Computed values

Ti2NbMo5 (space group I4/mmm) was studied in DFT-PBEsol, where its volume equals 15.5 Å³ per atom.
Within PET-OMat-S+D3(BJ) (machine-learned potential), Na3Cu3P2Se4S4 (space group P1) is found to have a volume of 21.1 Å³ per atom.
Within hybrid DFT (HSE06), BeZnSe2 (space group Pmn21) is found to have a volume of 19.9 Å³ per atom.
Pb10TeSSe8 (space group P-1) was studied in DFT (r2SCAN), where its volume equals 29.7 Å³ per atom.